We ran r2SCAN on the La-Mg-In-Sn compound LaMgInSn (Pmmm, no. 47) and found that its states at the Fermi level is 0.44 per eV per atom.
We ran r2SCAN on HfCo2P2 (I4/mmm) and found that its states at the Fermi level is 0.18 per eV per atom.
When the barium calcium copper oxide Ba4CaCu3O9 (Pm-3n, no. 223) is calculated with r2SCAN, the states at the Fermi level is 0.25 per eV per atom.
We ran r2SCAN on the Zr-Co-In compound Zr2Co2In (Cmmm, no. 65) and found that its states at the Fermi level is 0.51 per eV per atom.
We ran r2SCAN on SrCuZn2Al (Imm2) and found that its states at the Fermi level is 0.51 per eV per atom.
We ran r2SCAN on the barium palladium silicide BaPd2Si4 (I4/mmm, no. 139) and found that its states at the Fermi level is 0.55 per eV per atom.
We ran r2SCAN on the Mg-Cu-In compound MgCu4In (F-43m, no. 216) and found that its states at the Fermi level is 0.43 per eV per atom.
When the cobalt gold phosphide Co6AuP4 (P-6m2, no. 187) is calculated with r2SCAN, the states at the Fermi level is 0.27 per eV per atom.